Calculated properties

compound & symmetry & functional & result \\
\hline
HfTiCo2Cu2Al2 & P-4m2 & r2SCAN & elastic constant (C11) 277 GPa; elastic constant (C12) 58.3 GPa; elastic constant (C13) 116 GPa; elastic constant (C33) 227 GPa; elastic constant (C44) 109 GPa; elastic constant (C66) 57.6 GPa \\
Sc8CuIn3 & No. 186 & r2SCAN & elastic constant (C11) 131 GPa; elastic constant (C12) 57.2 GPa; elastic constant (C13) 37.7 GPa; elastic constant (C33) 124 GPa; elastic constant (C44) 45.9 GPa \\
Nb2Te3 & No. 12 & r2SCAN+rVV10 & elastic constant (C11) 75.0 GPa; elastic constant (C12) 47.2 GPa; elastic constant (C13) 31.8 GPa; elastic constant (C22) 133 GPa; elastic constant (C23) 49.4 GPa; elastic constant (C33) 119 GPa \\
C11H10F2O2 & No. 2 & r2SCAN+rVV10 & elastic constant (C24) -2.1 GPa; elastic constant (C25) 5.2 GPa; elastic constant (C26) -4.8 GPa; elastic constant (C34) -1.6 GPa; elastic constant (C35) 3.0 GPa; elastic constant (C36) -2.7 GPa \\
Y2Pd3CuGe4 & No. 115 & r2SCAN & elastic constant (C11) 164 GPa; elastic constant (C12) 81.4 GPa; elastic constant (C13) 113 GPa; elastic constant (C33) 155 GPa; elastic constant (C44) 35.6 GPa; elastic constant (C66) 35.6 GPa \\
Y4Co2InGe4 & No. 12 & r2SCAN & elastic constant (C46) 5.7 GPa \\
CaMg2In9 & No. 123 & r2SCAN & elastic constant (C11) 60.7 GPa; elastic constant (C12) 34.3 GPa; elastic constant (C13) 36.4 GPa; elastic constant (C33) 61.4 GPa; elastic constant (C44) 11.7 GPa; elastic constant (C66) 14.9 GPa \\
Ba2SrCaSe4 & P2/m & r2SCAN+rVV10 & elastic constant (C11) 77.5 GPa; elastic constant (C12) 23.9 GPa; elastic constant (C13) 31.6 GPa; elastic constant (C22) 77.3 GPa; elastic constant (C23) 31.8 GPa; elastic constant (C33) 73.1 GPa \\
BaMoCoP2 & No. 119 & r2SCAN & elastic constant (C11) 156 GPa; elastic constant (C12) 63.6 GPa; elastic constant (C13) 60.8 GPa; elastic constant (C33) 107 GPa; elastic constant (C44) 37.2 GPa; elastic constant (C66) 53.3 GPa \\
HfZrTi2N4 & No. 10 & r2SCAN & elastic constant (C46) 33.0 GPa \\
NiNb4S8 & No. 194 & r2SCAN & elastic constant (C11) 210 GPa; elastic constant (C12) 60.9 GPa; elastic constant (C13) 25.3 GPa; elastic constant (C33) 115 GPa; elastic constant (C44) 43.0 GPa \\
C6H8N10 & No. 14 & r2SCAN+rVV10 & elastic constant (C46) 14.0 GPa \\
PdF4 & Fdd2 & r2SCAN & elastic constant (C11) 74.5 GPa; elastic constant (C12) 51.2 GPa; elastic constant (C13) 22.3 GPa; elastic constant (C22) 95.8 GPa; elastic constant (C23) 32.4 GPa; elastic constant (C33) 36.0 GPa \\
KNa2NiO2 & No. 14 & r2SCAN & elastic constant (C44) 19.2 GPa; elastic constant (C55) 10.3 GPa; elastic constant (C66) 15.1 GPa; elastic constant (C15) 1.7 GPa; elastic constant (C25) 8.8 GPa; elastic constant (C35) -4.8 GPa \\
Cu4O(PO4)2 & No. 2 & r2SCAN & elastic constant (C24) 10.4 GPa; elastic constant (C25) -3.1 GPa; elastic constant (C26) -12.4 GPa; elastic constant (C34) 7.5 GPa; elastic constant (C35) -12.8 GPa; elastic constant (C36) -3.6 GPa \\
C14H26AuF6N10Ni2O4P & P-1 & r2SCAN+rVV10 & elastic constant (C11) 26.0 GPa; elastic constant (C12) 14.4 GPa; elastic constant (C13) 13.3 GPa; elastic constant (C22) 23.9 GPa; elastic constant (C23) 13.5 GPa; elastic constant (C33) 26.6 GPa \\
Lu2Sn2O7 & Fd-3m & r2SCAN & elastic constant (C11) 354 GPa; elastic constant (C12) 112 GPa; elastic constant (C44) 95.4 GPa \\
C24H38Br2NiO2P2 & No. 2 & r2SCAN+rVV10 & elastic constant (C24) -0.7 GPa; elastic constant (C25) 0.1 GPa; elastic constant (C26) -0.7 GPa; elastic constant (C34) -1.2 GPa; elastic constant (C35) -4.2 GPa; elastic constant (C36) -0.3 GPa \\
Cs10CaSn12 & No. 217 & r2SCAN & elastic constant (C11) 23.4 GPa; elastic constant (C12) 11.8 GPa; elastic constant (C44) 10.5 GPa \\
TiVS3 & R-3 & r2SCAN & elastic constant (C15) 4.9 GPa \\
AgSeO4 & P-1 & r2SCAN & elastic constant (C44) 35.8 GPa; elastic constant (C55) 18.6 GPa; elastic constant (C66) 14.7 GPa; elastic constant (C14) -17.1 GPa; elastic constant (C15) -5.0 GPa; elastic constant (C16) 8.7 GPa \\
Ba6PdAu & R-3 & r2SCAN & elastic constant (C15) -0.6 GPa \\
C5H10N2O & No. 9 & r2SCAN+rVV10 & elastic constant (C46) -0.5 GPa \\
AuInSnSe3 & Cmcm & r2SCAN+rVV10 & elastic constant (C44) 16.5 GPa; elastic constant (C55) 22.5 GPa; elastic constant (C66) 20.8 GPa \\